Calculated properties

crystal & space group & system & method & remark & diffusion barrier with +2% equibiaxial strain applied in the (001) plane (most favourable orientation) [eV] \\
\hline
rock-salt TiC & Fm-3m & He migration by the interstitial mechanism, path: the lowest for long-range travel & DFT (PBEsol) & it may have changed its form; not checked against measurements & 0.140 \\